When orthorhombic Mn$_{6}$WTi$_{5}$ (Cmmm, no. 65) is calculated with r2SCAN meta-GGA, the tungsten site moment is -0.48 μ_B.